Computed values

| formula | symmetry | system | functional | remark | Hf-177 isotropic HFCC [MHz] | axial part (A∥ − A_iso)/2 of the ¹⁷⁷Hf hyperfine tensor [MHz] |
|---|---|---|---|---|---|---|
| monoclinic HfO2 | P21/c | Cr on Hf's site, charge 0, spin 1, about C1 symmetry, nucleus: Hf with 7 O at 2.05 to 2.26 Å, 3.28 Å from the atom with the most spin | r2SCAN on HSE06 geometries | hardly checked against measurements for such a metal; the isotropic part lacks core polarization | 6.89 | 0.37 |